Computed values

We ran RPBE ΔSCF on r²SCAN+rVV10 geometries on a surface Ta atom (bonded to 10 Ta, and to Si of the adsorbate; level with the adsorbate-free surface's top heavy atom) beside the adsorbed product of the step SiHMe3 → SiMe3* + H* on clean Ta(110) (surface coverage 0.81 nm⁻²) (remark: its lab check passed, but had no case like this; the product may have lower forms) and found that its Ta 4f7/2 core-level binding energy (CLBE, Fermi-level reference, aligned to one measured peak) is 21.88 eV and its Ta 4f7/2 binding energy shift relative to the substrate peak is 0.32 eV.
When a Ta atom (in Cl3Ta; bonded to 3 Cl, and to 3 N of the surface) of the adsorbed product of the step N-TaCl4* + H → N-TaCl3* + HCl (earlier: TaCl5 binds at N-H and loses Cl as HCl) on θ-TaN(0001), with a full layer of NH in the places of the next N (surface coverage 1.12 nm⁻²) is calculated with PBEsol ΔSCF on r²SCAN+rVV10 geometries (remark: its lab check passed, but had no case like this; an idealized termination; the program warned about the relaxation's electronic state; the slab is probably too thin, so it may be 0.4 eV off; its calibration, in a metal, may not carry over; the product may have lower forms; less sure for a transition metal in a compound), the Ta 4f7/2 core-level binding energy (CLBE, Fermi-level reference, aligned to one measured peak) is 24.08 eV.
We ran PBEsol ΔSCF on r²SCAN+rVV10 geometries on a Ta atom (bonded to 5 F, and to 3 O of the surface) of intact adsorbed TaF5 on clean (0001) face of Al$_{2}$O$_{3}$ in the alpha phase (surface coverage 0.73 nm⁻²) (remark: its lab check passed, but had no case like this; its calibration, in a metal, may not carry over; less sure, as electrons probably drifted into a level that the hole pulls down; less sure for a transition metal in a compound) and found that its binding energy E$_{b}$ of the tantalum 4f7/2 level with respect to the vacuum level of the surface without adsorbates (calibrated to one measured line) is 32.66 eV.